Calculated properties

According to r²SCAN, a neutral native Te interstitial (Te_i) in TlSe-type TlInTe2 (32-atom cell, from the pure elements) has a defect formation energy of 1.73 eV.
According to PBE+D3, CaCd2As2(11-20) surface in P-3m1 (8.9 Å film) has an electron affinity χ of 3.87 eV.
According to PBEsol, SrCaPBr in P4/mmm (remark: doubtful) has a G_VRH of 25.62 GPa, a VRH Young's modulus of 64.33 GPa, a second-order elastic constant C11 of 73.30 GPa, a second-order elastic constant C12 of 39.70 GPa, a second-order elastic constant C13 of 11.31 GPa and a second-order elastic constant C33 of 125.2 GPa.
According to r²SCAN, a Cl-for-O substitution (Cl_O) (site 2 of 2) in In3GaO6 in R3 (1 in 24) (remark: doubtful: it includes the strain energy of another functional's geometry) has a substitution energy of 3.91 eV.
At the PBE level, L12 HfRh3(111) surface (4.5 Å film) shows a surface energy γ of 2.07 J m⁻².
According to MEAM (force field), CoPd(100) surface in Pmmn (7.9 Å film) has a surface energy γ of 2.03 J m⁻².
According to rev-vdW-DF2, a neutral native Pt interstitial (Pt_i) in Pt2S2SeTe in P3m1 (24-atom cell) has a displacement d_max of the most displaced host atom of 0.283 Å.
At the r2SCAN+rVV10 level, a Si-for-Ga substitution (Si_Ga) (site 2 of 2) in GaAlAs2 in Cm (1 in 9) shows a substitution energy of 1.81 eV.
At the PBE level, Pb5S3SeTe(11-20) surface in R3m (8.6 Å film) shows an ionization potential of 4.64 eV.
According to PBEsol, InVC2(10-10) surface in P6_3mc (8.9 Å film) has a mean NN distance of 1.945 Å, a distance between the top and bottom atomic planes of the slab of 7.433 Å and a minimum interatomic distance of 1.817 Å.
At the PBE level, B2 PdAl(110) surface in Pm-3m (6.5 Å film) shows a DOS near EF (about ±0.2 eV) of 0.437 states/eV per atom.
According to PBE, TaNb2CN2 in Immm has a DOS near EF (about ±0.2 eV) of 0.420 states/eV per atom.
According to r2SCAN+rVV10, a freestanding sheet of CdBrI in P3m1 (4 layers) (remark: doubtful) has an ionization potential of 6.82 eV.
At the r²SCAN level, a neutral Ga vacancy in AlInGaPSb2 in P21 (24-atom cell) shows an average outward relaxation of the first-neighbor shell around the defect of -0.306 Å and a displacement d_max of the most displaced host atom of 0.336 Å.
According to PET-OMAD-S (machine-learned potential), AgCu2Sn(010) surface in P2_1/m (8.7 Å film) has a surface energy γ of 0.91 J m⁻².
At the HSEsol level, a (11-20) film of LuScSbBi (about 9 Å thick, with As for the outermost Bi) shows an electron affinity χ of 3.84 eV.